Computed values

crystal & symmetry & case & functional & result \\
\hline
monoclinic Zr₄MgSe₈ & C2/m, monoclinic & S incorporated on the Se sublattice (site 1 of 3), 1 in 16 & DFT (PBEsol) & electronic DOS in a window of about ±0.4 eV centered on the Fermi energy 0.371 states/eV per atom \\
TaCo2Al & Fm-3m & Sr substituting for Ta, 1 in 8 & DFT (r2SCAN) & electronic DOS in a window of about ±0.4 eV centered on the Fermi energy 0.295 states/eV per atom; spin polarisation near the Fermi level 83.45 %; cell spin magnetic moment 13 μ_B; maximum local spin moment 1.107 μ_B \\
trigonal In₃Au₄Sb₃ & P3m1, trigonal & - & vdW-DF & electronic DOS in a window of about ±0.4 eV centered on the Fermi energy 0.360 states/eV per atom \\
tetragonal PtIrCaSi₂ & P4/nmm, tetragonal & neutral Pt-on-Ir antisite defect, 30-atom cell & DFT (r2SCAN) & electronic DOS in a window of about ±0.4 eV centered on the Fermi energy 0.330 states/eV per atom \\